First-principles data

monoclinic (P21/c) HfO2 with Sc on 12.5% of the cation sites and compensating vacancies on 3.12% of the O sites, clamped to the polar phase's (001) plane at +2% biaxial strain, in its own lowest orientation, one quasi-random Hf28Sc4O62 cell
functional: r2SCAN
remark: not checked against measurements
shortest edge of the pseudocubic cell: 5.136 Å
middle edge of the pseudocubic cell: 5.141 Å
longest edge of the pseudocubic cell: 5.325 Å

Ce-substituted ZrO2 (monoclinic, P21/c) with a Ce cation fraction of 6.25%, epitaxially strained to the (001) plane of the polar phase at -1% biaxial strain, in its own lowest-energy orientation, single Zr30Ce2O64 SQS
functional: LDA
remark: not checked against measurements
shortest edge of the pseudocubic cell: 4.993 Å
middle edge of the pseudocubic cell: 5.177 Å
longest edge of the pseudocubic cell: 5.300 Å

Ti-substituted Hf0.5Zr0.5O2 (monoclinic, P21/c) with a Ti cation fraction of 3.12%, cell and ions relaxed to zero stress, single Zr16Hf15TiO64 SQS cell
functional: r2SCAN
remark: not checked against measurements
shortest edge of the pseudocubic cell: 5.124 Å
middle edge of the pseudocubic cell: 5.195 Å
longest edge of the pseudocubic cell: 5.308 Å

monoclinic (P21/c) HfO2 with Dy on 18.8% of the cation sites and compensating vacancies on 4.69% of the O sites, stress-free, one quasi-random Hf26Dy6O61 cell
functional: r2SCAN
remark: not checked against measurements
shortest edge of the pseudocubic cell: 5.192 Å
middle edge of the pseudocubic cell: 5.213 Å
longest edge of the pseudocubic cell: 5.337 Å